DFT results

According to r2SCAN+rVV10, a C atom (in C12H29N3Ta; bonded to 3 H and C; one of 7 alike) of the adsorbed product of the step O-H* + Ta(NtBu)(NEt2)3 → O-Ta(NtBu)(NEt2)2* + HNEt2 on hydroxylated m-HfO₂(1̄11) with terminal and bridging OH coverages of 2.3 and 2.3 nm⁻² (areal coverage of 0.76 per square nanometer) (remark: the product may have lower forms) has a bond length C-H of 1.09 Å, a bond length C-C of 1.52 Å and a height above the adsorbate-free surface's top heavy atom of 2.5 Å.
At the r2SCAN+rVV10 level, a C atom (in a molecule with no bond to the surface; bonded to 3 H and C; 0.5 Å below the adsorbate-free surface's top heavy atom) of intact adsorbed Hf(MeCp)2Me(OMe) on α-cristobalite SiO2(101) with 2.4 OSiMe3 and 2.4 OH per nm² (coverage 0.61 per nm²) (remark: one of several forms of this termination) shows a bond length C-H of 1.09 Å and a bond length C-C of 1.49 Å.